{"formula": "NaKMnF4", "sg": "I4mm, No. 107", "xc": "r2SCAN", "hole mass (harmonic mean over directions) [m_e]": 1.232, "largest spin moment on one atom [μB]": 4.607}
{"formula": "magnesium indium sulfide (MgIn2S4)", "sg": "Fd-3m, No. 227", "xc": "PBEsol", "remark": "doubtful", "hole mass (harmonic mean over directions) [m_e]": 0.724}
{"formula": "wurtzite ZnSe", "sg": "P63mc", "case": "+1.5% biaxial strain in the (0001) plane", "xc": "PBE", "hole mass (harmonic mean over directions) [m_e]": 0.219, "energy relative to the unstrained cell [meV/atom]": 4.163, "mean in-plane stress, positive in tension [GPa]": 1.627, "observed": "unstrained ZnSe (F-43m): hole mass 0.6 m_e (density-of-states)"}
{"formula": "Pb2HfSnO6", "sg": "P4/mmm", "xc": "PBEsol", "remark": "doubtful", "hole mass (harmonic mean over directions) [m_e]": 1.681}
{"formula": "Pb2Sb2O5", "sg": "P-3m1, No. 164", "xc": "LAK", "remark": "doubtful: the gap is so narrow that the bands may be inverted", "hole mass (harmonic mean over directions) [m_e]": 0.560}
{"formula": "Al4TeSeS2", "sg": "P3m1", "xc": "r2SCAN+D4", "hole mass (harmonic mean over directions) [m_e]": 0.309}
{"formula": "CdZn3S3Se", "sg": "R3m, No. 160", "xc": "PBEsol+D3(BJ)", "hole mass (harmonic mean over directions) [m_e]": 0.318}
{"formula": "Sn2GeSi3N8", "sg": "Pm", "xc": "PBE", "remark": "doubtful", "hole mass (harmonic mean over directions) [m_e]": 2.161}